Compound, System, Functional, Remark, Transition-state C–C distance between the reacting atoms [Å], Length of the reacting Ru–O bond in the transition-state structure [Å], Length of the reacting C–O bond in the transition-state structure [Å], "Reacting Ru-C distance at the transition state, shortest of 5 [Å]", "r_TS(Ru–C), longest of 5 reacting contacts [Å]"
a-HfO2 with a surface OH coverage of 6.7 per nm², "reaction O-[C6H11]* + Ru(EtCp)2 → O-Ru(EtCp)* + [C6H11]EtCp (Ru(EtCp)2 = bis(ethylcyclopentadienyl)ruthenium) at a full inhibitor layer of 3-hexyne (bound by hexyne + H* → C6H11*; 2.5 per nm²), 1.19 nm² cell", r2SCAN+rVV10, an unconfirmed saddle; one patch of a glass that a learned potential made, 2.05, 2.17, 1.41, 2.14, 3.03
a-TiO2 with a surface OH coverage of 4.1 per nm², "reaction O-[C6H11]* + Ru(EtCp)2 → O-Ru(EtCp)* + [C6H11]EtCp (Ru(EtCp)2 = bis(ethylcyclopentadienyl)ruthenium) at a full inhibitor layer of 3-hexyne (bound by hexyne + H* → C6H11*; 2.7 per nm²), less one molecule per cell,, 1.46 nm² cell", r2SCAN+rVV10, an unconfirmed saddle; one patch of a glass that a learned potential made, 1.52, 2.08, 1.84, 2.14, 2.68